Computed values

| Formula | Functional | net adsorbate charge (Bader partitioning of the electron density) [e] | ΔΦ_ads at an area of 1.25 nm² per adsorbate [eV] | Highest harmonic wavenumber of the adsorbate [cm⁻¹] |
|---|---|---|---|---|
| COH surface species on tetragonal MoSi2(110) with Mo and Si in the outermost layer | rev-vdW-DF2 | -1.57 | -0.03 | 3590 |